Computed values

adsorbed HF on Al-terminated RuAl(100) carrying 14.9 pre-adsorbed F per nm², cell cross-section 1.07 nm^2 | rev-vdW-DF2 (remark: this method missed its lab check on clean surfaces; the surface itself rearranges) | adsorption energy (negative if bound): -0.32 eV
CoH(PF3)4 adsorbed on the PF3-precovered (2.6 nm⁻²), Co/Si-terminated CoSi(100) surface, cell cross-section 1.56 nm^2 | RPBE//rev-vdW-DF2 (remark: the same calculation in rev-vdW-DF2 missed its lab check on clean surfaces) | adsorption energy (negative if bound): 0.51 eV | change in adsorption energy from the clean surface (positive if weaker): -0.07 eV
Ru(MeCp)2 adsorbed on Ru(0001) precovered with 10.1 H per nm², cell cross-section 1.59 nm^2 | optB88-vdW//rev-vdW-DF2 (remark: the same calculation in rev-vdW-DF2 missed its lab check on clean surfaces; the search may have missed a lower arrangement of the layer) | adsorption energy (negative if bound): -1.11 eV | change in adsorption energy from the clean surface (positive if weaker): 0.15 eV
CH3CH(CH3)OH(ad) on a Rh(111) slab preloaded with 1.9 C5H4Et groups per nm², cell cross-section 1.57 nm^2 | optB88-vdW//rev-vdW-DF2 (remark: the same calculation in rev-vdW-DF2 missed its lab check on clean surfaces) | adsorption energy (negative if bound): -0.83 eV
SiH4 on F-precovered Mo(321) (10.8 F/nm²), cell cross-section 1.11 nm^2 | r2SCAN+rVV10//rev-vdW-DF2 (remark: the same calculation in rev-vdW-DF2 missed its lab check on clean surfaces; the layer rearranges into a higher form than its reference, and a lower one may exist; an adsorbed state may be short-lived; it may split as it lands) | adsorption energy (negative if bound): -0.96 eV
CoCp2 adsorbed on aminated monoclinic HfO2(001), with 3.8 bridging NH2 and 3.8 bridging OH per nm², 0.95 intact molecules per nm² | HSE06-D3//r2SCAN+rVV10 (remark: not checked against measurements; the surface is metastable, as it has a lower form) | adsorption energy (negative if bound): -0.78 eV
RhCl3 adsorbed on the Si-terminated (011) surface of MnP-type RhSi (axes b < a < c) with 7.6 Cl per nm² adsorbed beforehand, cell cross-section 1.58 nm^2 | RPBE//rev-vdW-DF2 (remark: the same calculation in rev-vdW-DF2 missed its lab check on clean surfaces; the layer rearranges into a higher form than its reference, and a lower one may exist; an adsorbed state may be short-lived) | adsorption energy (negative if bound): 0.23 eV
IrCl(CO)3 adsorbed on Al/Ir-terminated IrAl(110) precovered with 2.0 CH3CH(CH2)CH3 per nm², 1.02 nm² cell | rev-vdW-DF2 (remark: this method missed its lab check on clean surfaces; a bond is so stretched that an adsorbate may be little more than its pieces; an adsorbed state may be short-lived; it may split as it lands) | adsorption energy (negative if bound): -3.55 eV